Calculated properties

When Y2GeSi2 (Immm) is calculated with r²SCAN, the mean atoms-in-molecules (AIM) charge on Y is 1.60 e, the mean atoms-in-molecules (AIM) charge on Ge is -0.75 e and the mean atoms-in-molecules (AIM) charge on Si is -1.23 e. We ran r²SCAN on ScPtGaSi (Cmc21, No. 36) and found that its mean atoms-in-molecules (AIM) charge on Sc is 1.58 e, its mean atoms-in-molecules (AIM) charge on Pt is -1.78 e, its mean atoms-in-molecules (AIM) charge on Ga is 0.08 e and its mean atoms-in-molecules (AIM) charge on Si is 0.12 e. We ran r²SCAN on Tl2YNpO8 (Cmmm, No. 65) and found that its mean atoms-in-molecules (AIM) charge on Tl is 1.68 e, its mean atoms-in-molecules (AIM) charge on Y is 2.27 e, its mean atoms-in-molecules (AIM) charge on Np is 2.94 e and its mean atoms-in-molecules (AIM) charge on O is -1.07 e. We ran r²SCAN on La2YPt4Ga3 (P-4m2, No. 115) and found that its mean atoms-in-molecules (AIM) charge on La is 1.64 e, its mean atoms-in-molecules (AIM) charge on Y is 1.61 e, its mean atoms-in-molecules (AIM) charge on Pt is -1.38 e and its mean atoms-in-molecules (AIM) charge on Ga is 0.22 e. When RaHf(BO3)2 (R-3c, No. 167) is calculated with r²SCAN, the mean atoms-in-molecules (AIM) charge on Ra is 1.72 e, the mean atoms-in-molecules (AIM) charge on Hf is 2.80 e, the mean atoms-in-molecules (AIM) charge on B is 2.42 e and the mean atoms-in-molecules (AIM) charge on O is -1.56 e. When Y3Ru2Rh (P4/mmm, No. 123) is calculated with r²SCAN, the mean atoms-in-molecules (AIM) charge on Y is 1.54 e, the mean atoms-in-molecules (AIM) charge on Ru is -1.55 e and the mean atoms-in-molecules (AIM) charge on Rh is -1.50 e. We ran r²SCAN on La2Bi2O7 (P21, No. 4) and found that its mean atoms-in-molecules (AIM) charge on La is 2.19 e, its mean atoms-in-molecules (AIM) charge on Bi is 2.22 e and its mean atoms-in-molecules (AIM) charge on O is -1.26 e. We ran r²SCAN on Zr3NbV8 (R3m, No. 160) and found that its mean atoms-in-molecules (AIM) charge on Zr is 1.03 e, its mean atoms-in-molecules (AIM) charge on Nb is 0.15 e and its mean atoms-in-molecules (AIM) charge on V is -0.41 e. We ran r2SCAN+rVV10 on Mg3Si4O10(O2) (Cc, No. 9) and found that its mean atoms-in-molecules (AIM) charge on Mg is 1.76 e, its mean atoms-in-molecules (AIM) charge on Si is 3.35 e and its mean atoms-in-molecules (AIM) charge on O is -1.56 e. When Ra3MnPaS6 (R-3c, No. 167) is calculated with r2SCAN+rVV10, the mean atoms-in-molecules (AIM) charge on Ra is 1.52 e, the mean atoms-in-molecules (AIM) charge on Mn is 1.24 e, the mean atoms-in-molecules (AIM) charge on Pa is 2.15 e and the mean atoms-in-molecules (AIM) charge on S is -1.32 e. We ran r²SCAN on Pr3WO6(BO3) (P63, No. 173) and found that its mean atoms-in-molecules (AIM) charge on Pr is 2.30 e, its mean atoms-in-molecules (AIM) charge on W is 3.10 e, its mean atoms-in-molecules (AIM) charge on B is 2.39 e and its mean atoms-in-molecules (AIM) charge on O is -1.38 e. When Ga3PSe3 (Pmn21) is calculated with r²SCAN, the mean atoms-in-molecules (AIM) charge on Ga is 1.02 e, the mean atoms-in-molecules (AIM) charge on P is -0.90 e and the mean atoms-in-molecules (AIM) charge on Se is -0.72 e. We ran r²SCAN on Fe3NiAs8 (P2/m, No. 10) and found that its mean atoms-in-molecules (AIM) charge on Fe is 0.35 e, its mean atoms-in-molecules (AIM) charge on Ni is 0.13 e and its mean atoms-in-molecules (AIM) charge on As is -0.15 e. When BaCa3 (Pmmm) is calculated with r²SCAN, the mean atoms-in-molecules (AIM) charge on Ba is 0.56 e and the mean atoms-in-molecules (AIM) charge on Ca is -0.19 e. We ran r²SCAN on V5Cr5Ge6 (Cm, No. 8) and found that its mean atoms-in-molecules (AIM) charge on V is 0.76 e, its mean atoms-in-molecules (AIM) charge on Cr is 0.57 e and its mean atoms-in-molecules (AIM) charge on Ge is -1.11 e. When RbPH2Cl8 (P-1, No. 2) is calculated with r2SCAN+rVV10, the mean atoms-in-molecules (AIM) charge on Rb is 0.89 e, the mean atoms-in-molecules (AIM) charge on P is 2.11 e, the mean atoms-in-molecules (AIM) charge on H is 0.37 e and the mean atoms-in-molecules (AIM) charge on Cl is -0.47 e. We ran r²SCAN on YPt4Ga2Al (R-3m) and found that its mean atoms-in-molecules (AIM) charge on Y is 1.87 e, its mean atoms-in-molecules (AIM) charge on Pt is -1.37 e, its mean atoms-in-molecules (AIM) charge on Ga is 0.70 e and its mean atoms-in-molecules (AIM) charge on Al is 2.23 e. When TaRu2Pd (P4/mmm, No. 123) is calculated with r²SCAN, the mean atoms-in-molecules (AIM) charge on Ta is 1.48 e, the mean atoms-in-molecules (AIM) charge on Ru is -0.42 e and the mean atoms-in-molecules (AIM) charge on Pd is -0.65 e. We ran r²SCAN on SrHg4F12 (Im-3, No. 204) and found that its mean atoms-in-molecules (AIM) charge on Sr is 1.76 e, its mean atoms-in-molecules (AIM) charge on Hg is 1.51 e and its mean atoms-in-molecules (AIM) charge on F is -0.65 e. When C16H17ClO (P-1, No. 2) is calculated with r2SCAN+rVV10, the mean atoms-in-molecules (AIM) charge on C is 0.06 e, the mean atoms-in-molecules (AIM) charge on H is 0.03 e, the mean atoms-in-molecules (AIM) charge on O is -1.21 e and the mean atoms-in-molecules (AIM) charge on Cl is -0.26 e. When LaAu2Zn5 (Immm, No. 71) is calculated with r²SCAN, the mean atoms-in-molecules (AIM) charge on La is 1.62 e, the mean atoms-in-molecules (AIM) charge on Au is -1.13 e and the mean atoms-in-molecules (AIM) charge on Zn is 0.13 e. We ran r²SCAN on LaMg5Ag2 (Immm, No. 71) and found that its mean atoms-in-molecules (AIM) charge on La is 1.40 e, its mean atoms-in-molecules (AIM) charge on Mg is 1.01 e and its mean atoms-in-molecules (AIM) charge on Ag is -3.24 e. When Ce5ON4 (Immm, No. 71) is calculated with r²SCAN, the mean atoms-in-molecules (AIM) charge on Ce is 1.71 e, the mean atoms-in-molecules (AIM) charge on O is -1.43 e and the mean atoms-in-molecules (AIM) charge on N is -1.78 e. When Y2Ni3PdGe4 (P-4m2, No. 115) is calculated with r²SCAN, the mean atoms-in-molecules (AIM) charge on Y is 1.75 e, the mean atoms-in-molecules (AIM) charge on Ni is -0.50 e, the mean atoms-in-molecules (AIM) charge on Pd is -0.74 e and the mean atoms-in-molecules (AIM) charge on Ge is -0.31 e. We ran r²SCAN on Sc3HfTi2N6 (C2/m) and found that its mean atoms-in-molecules (AIM) charge on Sc is 1.79 e, its mean atoms-in-molecules (AIM) charge on Hf is 2.23 e, its mean atoms-in-molecules (AIM) charge on Ti is 1.87 e and its mean atoms-in-molecules (AIM) charge on N is -1.89 e. We ran r²SCAN on CoPd4Zn5 (P4/mmm, No. 123) and found that its mean atoms-in-molecules (AIM) charge on Co is -0.07 e, its mean atoms-in-molecules (AIM) charge on Pd is -0.48 e and its mean atoms-in-molecules (AIM) charge on Zn is 0.40 e. We ran r2SCAN+rVV10 on BiSb (R3m, No. 160) and found that its mean atoms-in-molecules (AIM) charge on Bi is 0.24 e and its mean atoms-in-molecules (AIM) charge on Sb is -0.24 e. We ran r²SCAN on Rb2W2O3(O2)4·3H2O (P-1) and found that its mean atoms-in-molecules (AIM) charge on Rb is 0.91 e, its mean atoms-in-molecules (AIM) charge on W is 3.02 e, its mean atoms-in-molecules (AIM) charge on O is -0.83 e and its mean atoms-in-molecules (AIM) charge on H is 0.63 e. We ran r²SCAN on MgNiGa (Imma, No. 74) and found that its mean atoms-in-molecules (AIM) charge on Mg is 1.58 e, its mean atoms-in-molecules (AIM) charge on Ni is -0.96 e and its mean atoms-in-molecules (AIM) charge on Ga is -0.62 e. When Zr2Cu2Zn15 (R-3m, No. 166) is calculated with r²SCAN, the mean atoms-in-molecules (AIM) charge on Zr is 1.48 e, the mean atoms-in-molecules (AIM) charge on Cu is -0.26 e and the mean atoms-in-molecules (AIM) charge on Zn is -0.16 e. We ran r²SCAN on Ca2(BO3)Cl (P21/c, No. 14) and found that its mean atoms-in-molecules (AIM) charge on Ca is 1.62 e, its mean atoms-in-molecules (AIM) charge on B is 2.40 e, its mean atoms-in-molecules (AIM) charge on O is -1.60 e and its mean atoms-in-molecules (AIM) charge on Cl is -0.83 e. When NaLiPbSe2 (C2/m, No. 12) is calculated with r2SCAN+rVV10, the mean atoms-in-molecules (AIM) charge on Na is 0.85 e, the mean atoms-in-molecules (AIM) charge on Li is 0.87 e, the mean atoms-in-molecules (AIM) charge on Pb is 0.87 e and the mean atoms-in-molecules (AIM) charge on Se is -1.29 e.